First-principles data

When an O vacancy near the amorphous Al₂O₃/β-Ga₂O₃(-201) interface (0.8 Å into the β-Ga2O3 from interface 2, at a site bonded to 3 Ga) is calculated with HSE (remark: one site in one model), the net spin magnetic moment in charge state +1 is 1 μ_B, the R_min(Ga-Ga) across the vacancy (charge +1) is 3.16 Å and the maximum on-site spin moment from Hirshfeld partitioning, on Ga, charge state +1 is 0.43 μ_B.
We ran r2SCAN+rVV10 on Al-substituted polar orthorhombic Hf₀.₅Zr₀.₅O₂ with Al on 6.25% of cation sites and 1.56% of the O sites vacant to compensate it (ε = +2% (biaxial), (111) film, Hf₁₅Zr₁₅Al₂O₆₃ SQS supercell, uniform P reversal, spacer and polar layers trading places) (remark: the band's highest image may be no saddle; another path to the same state is lower) and found that its V/N_cation at the transition state is 34.77 Å³ and its computed band gap Eg (at the transition state) is 4.01 eV.
When an isolated neutral Tc–Pd atom pair (lowest state found, E(AB) − E(A) − E(B)) is calculated with scalar-relativistic CCSD(T) (remark: not checked against measurements; less sure, as one determinant describes the pair poorly), the interatomic potential energy U(r) at r = 1.8 Å is 2.646 eV, the interatomic potential energy U(r) at r = 2 Å is -0.735 eV and the interatomic potential energy U(r) at r = 2.2 Å is -1.873 eV.
When the reaction AlMe2* → AlMe* + Me* (further dissociation; following AlMe3 → AlMe2* + Me*; the grafted Al is bonded to three Rh of the surface) on bare Rh(111) (0.99 nm² cell) is calculated with r2SCAN+rVV10 (remark: r2SCAN+rVV10's magnetism here may be an artefact), the net charge of the reacting Al atom from Bader analysis of the transition state is 2.18 e and the net charge of the reacting C atom from Bader analysis of the transition state is -0.29 e.
When the coherent twin boundary through the cations on (111) in hafnium monocarbide [Fm-3m] is calculated with r²SCAN (remark: rough), the dilatation normal to the fault plane is 0.01 Å.
When lead replacing yttrium (PbY) in cubic yttrium(III) oxide (Wyckoff 8a site, 6-fold coordinated by O, mean neighbour distance 2.28 Å) is calculated with r2SCAN with HSE06 band edges (remark: this method missed its lab check), the highest thermodynamically stable charge state is 1 e.
When a short-circuited V(001)/PbTiO₃(001)/V(001) capacitor with a tetragonal P4mm film (16 cation planes thick, ending in TiO2 below and PbO above, bcc V strained to fit the film, abrupt single-domain model, polarized away from the top interface, planes counted from the interface that the polarization points away from) is calculated with r2SCAN+rVV10 (remark: not checked against measurements; the electrode is strained by up to 7.9%), the LDOS at EF (cation plane 13) is 0.0066 per eV per cation, the LDOS at EF (cation plane 14) is 0.65 per eV per cation, the LDOS at EF (cation plane 15) is 0.013 per eV per cation and the LDOS at EF (cation plane 16) is 0.45 per eV per cation.
When In₃Te₄ [R-3m] (crystal structure from r2SCAN) is calculated with LAK + Boltzmann transport with a constant relaxation time (remark: the same calculation in r2SCAN missed its lab check on Hall coefficients for a constant mean free path; without dispersion, so weakly bound layers or chains may lie too far apart; so anisotropic that a polycrystal's value can lie far from the mean), the ordinary low-field Hall coefficient RH for B ∥ a at 295 K (negative for electrons) is -22.4 ×10⁻¹⁰ m³/C, the initial slope dρ_H/dB of the ordinary Hall resistivity at 295 K for B ∥ c (negative if electron-like) is -13.7 ×10⁻¹⁰ m³/C and the 295 K ordinary Hall coeff. (low field, avg. over directions, − for electrons, + for holes) is -19.5 ×10⁻¹⁰ m³/C.
We ran DD-PBE0 on fluorine substituting for oxygen in amorphous InGaZnO₄ generated with a cooling rate of 3 K/ps (O site originally coordinated by Ga (1.87 Å), Zn (2.06 Å) and In (2.12 Å)) (remark: a learned potential made the glass; not checked against measurements; one site in one model; includes a lasting rearrangement of the glass) and found that its energy change on filling the oxygen vacancy from ½F₂ (charge 0 before and +1 after, Fermi level at the conduction band edge, negative if favourable) is -4.22 eV and its energy change on filling the oxygen vacancy from ½F₂ (charge +2 before and +1 after, Fermi level at the conduction band edge, negative if favourable) is -5.18 eV.
We ran RPBE//r2SCAN+rVV10 on the etch step (*O)3Si(OH) + H2O(g) + NH3(g) → (*O)2Si(OH)2 + *OH + NH3(g) (H2O breaking the Si-O back bond, with NH3 as the proton's relay) on a-SiO₂ (4.1 OH/nm²) (four-coordinate Si site, Si-O = 1.59/1.62/1.64/1.65 Å in the initial state, 1.62 Å bond dissociates, 1.45 nm² periodic cell) (remark: not checked against measurements; one patch of a glass that a learned potential made; one site of one small amorphous model; the surface is metastable, as it has a lower form) and found that its co-adsorption energy of the two reactant molecules (negative if bound) is -0.97 eV, its reaction energy from separated reactants to separated products is 0.68 eV, its energy of the separated products relative to the separated reactants for the best site found is -1.04 eV and its ΔE (separated reactants → adsorbed products) is 0.38 eV.
We ran r²SCAN on the Ir(111)/Mo(110)/Ir(111) heterostructure (fcc/bcc/fcc, 7 atomic planes of Mo) (stack listed bottom to top, 15:14:15 surface unit cells, maximum strain 1.4%, twist between close-packed rows of successive crystals 11° then 11°, leads aligned) (remark: this method missed its lab check; an idealized interface) and found that its work of adhesion between the Mo and the upper Ir is 5.20 J/m2.
We ran r2SCAN+rVV10 on polar orthorhombic (Pca21) ZrO2 with Mg on 3.12% of the cation sites and compensating vacancies on 1.56% of the O sites (stress-free, one quasi-random Zr31MgO63 cell, uniform polarization reversal with the polar and spacer layers swapping roles) (remark: not checked against measurements) and found that its polarization switching barrier is 41.2 meV per formula unit, its end-point energy difference of the switching path (final minus initial) at fixed dopant arrangement is 19.1 meV per formula unit and its spontaneous polarization Ps (half the switched charge along c) is 50.1 μC/cm2.
We ran r2SCAN + Landauer transport on Ru solute at the Σ5 (310)[001] STGB in bcc Mo (dopant on Mo site, 3.19 dopant atoms/nm²) (remark: this method missed its lab check on pure metals' clean boundaries; may not be converged) and found that its segregation-induced change in GB specific resistance is 0.091 fΩ m², its RA product is 0.759 fΩ m², its average probability of electron reflection is 48.2 % and its specific Landauer conductance (per unit area) is 0.6353 ×10¹⁵ S/m².
When the band of the bend of SiH bonded to three Si (2 modes per cell) at the reacting site after the step NH3(g) → NH2* + H* (at two bonded surface atoms (bare Si and bare Si)) on otherwise H-saturated Si(110) surface (cell area 1.3 nm²) is calculated with r2SCAN+rVV10 (remark: not checked against measurements; this method's intensities are noisy on Si and Ge, and weak ones by twofold or more; the product may have lower forms), the absolute IR intensity A per cell (E-field perpendicular to the surface) is 1.8 km/mol.
When polar orthorhombic ZrO₂ whose cation sites are 6.25% La and 3.12% Ti, with 1.56% of the O sites vacant to compensate (no applied stress, one SQS realization with cell contents Zr₂₉La₂TiO₆₃) is calculated with GGA-PBEsol (remark: not checked against measurements), the computed band gap Eg (counting any defect levels) is 3.05 eV.
We ran rev-vdW-DF2 with HSE06 band edges on boron replacing gallium (BGa) in gallium(III) phosphide (atoms exchanged with reservoirs of the pure elements) (remark: not checked against measurements) and found that its defect formation energy with EF halfway between the VBM and CBM is 1.01 eV and its most stable charge state with the Fermi level at midgap is 0.00 e.
We ran r2SCAN+rVV10 on the reaction ZrBr4* → Zr vacancy + ZrBr4(g) at a top Zr atom (originally bonded to 6 F) on (100) surface of β-ZrF₄ (1.54 nm² surface cell) (remark: not checked against measurements; a state may be metastable) and found that its desorption energy (E_des) of the etch product is 1.95 eV.
When an extra Al atom in hydrogenated amorphous silicon carbonitride (SiCN:H) with 21% H (charge +2, Fermi level at mid-gap, mean over cells' lowest sites) is calculated with r²SCAN (remark: not checked against measurements; the glass is a bond-switching model; the guest binds to a flaw of the glass in some cells; charge or spin leaves the guest in some cells; the glass settled further in some cells), the solution energy with respect to elemental bulk Al is -0.03 eV and the solution energy relative to a free aluminum atom is -3.62 eV.
When RuO₄(g) + 4 CH₃CH(CH₃)OH(g) → Ru(s) + 4 CH₃C(CH₃)O(g) + 4 H₂O(g) is calculated with optB88-vdW//rev-vdW-DF2 (remark: this method missed its lab check, putting depositions too far uphill), the electronic reaction energy ΔEr is -3.33 eV, the reaction free energy ΔG(T = 200 °C, pi = 1 bar for each gas) is -6.13 eV, the reaction free energy ΔG(T = 300 °C, pi = 1 bar for each gas) is -6.66 eV and the reaction free energy ΔG(T = 400 °C, pi = 1 bar for each gas) is -7.20 eV.
We ran r²SCAN on an additional H atom in a-Pd₇₈Cu₆Si₁₆ (in one simulation cell, at the highest saddle point of the most favorable long-range diffusion path, 1.70, 1.74 and 1.75 Å from neighboring Pd atoms, excluding zero-point energy) (remark: this method missed its lab check on diffusion barriers; a lowest site has an imaginary mode, so a lower one may exist; for H in metallic glasses such barriers are mostly above the measured ones; a learned potential made the glass) and found that its activation barrier for diffusion is 0.23 eV.
When interstitial O in amorphous In-Ga-Zn oxide (In:Ga:Zn = 5:1:3) (at a site where it rests at charge 0 as a peroxide ion, with O bonded to Zn at 1.97 Å, In at 2.35 Å, and O bonded to In at 2.11 Å, In at 2.16 Å) is calculated with HSE (remark: a learned potential made the glass; not checked against measurements, and a related check on crystals missed; one site in one model), the charge-state transition level (0/2−) referenced to the VBM is 1.48 eV.
We ran GGA-PBEsol on Ru2Si [Pnma] (remark: not checked against measurements) and found that its specific Sharvin conductance, (001) plane is 0.545 ×10¹⁵ S/m², its specific Sharvin conductance, (100) plane is 0.511 ×10¹⁵ S/m², its specific Sharvin conductance, (010) plane is 0.735 ×10¹⁵ S/m², its specific Sharvin conductance, (110) plane is 0.650 ×10¹⁵ S/m², its specific Sharvin conductance, (101) plane is 0.554 ×10¹⁵ S/m² and its specific Sharvin conductance, (011) plane is 0.684 ×10¹⁵ S/m².
We ran HSE on a Ta vacancy in a stack of amorphous Al2O3 between TaN(001) electrodes with 4.8 more O per nm² (electrode termination layer at interface 1, bonded to 5 N and 1 O atoms, sheet density 8.0×10¹³/cm²) (remark: one site in one model; a hybrid's energy for a metal is a doubtful reference; not checked against measurements) and found that its formation energy at the electrode's Fermi level (against bcc Ta) is 1.31 eV.
When an In atom (neighbours O at 2.10, 2.25, 2.25, 2.26, 2.27 and 2.28 Å; nearest metal In at 3.19 Å) in a-In₂O₃ (undefected host, quenched structure no. 3) is calculated with LAK ΔSCF on r2SCAN geometries (remark: not checked against measurements; a learned potential made the glass), the ΔEB(In 3d) with respect to the pristine-film In average is 0.16 eV.
When a Ga atom (bonded to 5 O; 3.74 Å from the defect) at interstitial H (charge +1; as a hydroxyl; nearest metals Zn at 2.5 Å, Zn at 2.5 Å, Zn at 2.5 Å, Ga at 3.2 Å and Ga at 3.2 Å) in a-InGaZnO (In:Ga:Zn = 1:2:1) is calculated with r²SCAN (remark: such values missed their lab check; a learned potential made the glass), the nuclear quadrupole coupling constant C_Q of ⁷¹Ga is 9.8 MHz and the quadrupolar asymmetry is 0.81.
When the reaction CH3O* → HCHO* + H* on Si/Ti-terminated C54-TiSi2(131) (axes a < b < c) is calculated with optB88-vdW//rev-vdW-DF2 (remark: not checked against measurements), the energy of reaction with all species adsorbed separately is 0.47 eV.
When the reaction [C4H10O3P]H* + Ru(EtCp)2 → [C4H10O3P]Ru(EtCp)* + EtCpH (Ru(EtCp)2 = bis(ethylcyclopentadienyl)ruthenium) at a full inhibitor layer of butylphosphonic acid (bound by BuPO3H2 + OH* → PC4H10O3* + H2O; 4.5 per nm²), less one molecule per cell, on m-ZrO₂(-111) hydroxylated with 4.5 bridging OH nm⁻² (10 Pa gas pressure, 1.33 nm² cell) is calculated with transition-state theory on r2SCAN+rVV10 (remark: not checked against measurements; from a constrained structure, not a true saddle; the reference layer relaxed to a lower form; with estimated vibrations), the log10 of net reaction events per site per second at 150 °C, disregarding competing reactions is -26.0, the log10 of net reaction events per site per second at 250 °C, disregarding competing reactions is -21.4 and the log10 of net reaction events per site per second at 350 °C, disregarding competing reactions is -18.2.
We ran scalar-relativistic CCSD(T) on an isolated neutral Hf–Pt atom pair (lowest state found, E(AB) − E(A) − E(B)) (remark: not checked against measurements) and found that its interatomic potential energy U(r) at r = 0.9 Å is 473.3 eV and its interatomic potential energy U(r) at r = 1 Å is 282.0 eV.
We ran PW6B95-D3(BJ)//ωB97X-D3(BJ) on the gas-phase ligand exchange BBr3 + BH3 → BHBr2 + BH2Br (remark: not checked against measurements) and found that its 298 K enthalpy of the transition structure for elementary step 2 of 2 on the singlet PES relative to infinitely separated reactants is -29.6 kJ/mol.
When the aqueous cleavage of the Ge-Si bond of Ge(SiH3)2(OH)-SiH3 (a cluster model of SiGe) by OH⁻ (3 further explicit waters, etchant at 1 mol/L, direct path with no adduct) is calculated with PBE0-D3(BJ)/SMD//B3LYP-D4 (remark: this method missed its lab check), the Gibbs free energy of the reactant complex relative to the separated reactants at 25 °C is 4.6 kJ/mol, the relative free energy of the post-cleavage intermediate carrying a new group on its center (25 °C, sum of isolated reactants set to zero) is 81.3 kJ/mol, the relative Gibbs energy of TS2 (hydrogen transfer, 25 °C, separated reactants as zero) is 86.3 kJ/mol and the ΔG of the product complex vs. separated reactants (25 °C) is 20.9 kJ/mol.
We ran HSE06 on r2SCAN geometries on a Ga atom (bonded to 4 O at 1.81 to 1.95 Å) in a-InGaZnO (In:Ga:Zn = 1:3:2) (undefected host, quenched structure no. 3) (remark: such values missed their lab check; a learned potential made the glass) and found that its nuclear quadrupole coupling constant C_Q of ⁷¹Ga is -29.6 MHz.
When Cl substituting for Al at the metastable form of the coincidence interface of NiAl(110) with N-terminated wurtzite AlN(000-1) (interfacial solute density of one atom per 0.93 nm², 8:11 surface cells in coincidence at 12.4°, AlN side strained by 3.7% and -2.7%) is calculated with r²SCAN (remark: not checked against measurements; an idealized interface, with no sites tried inside the AlN; the clean interface may be only metastable; the conductor would break within itself first; the fracture surfaces are metastable), the E_seg^FS, substitutional solute from bulk NiAl to the NiAl fracture surface (negative = bound) is -5.70 eV.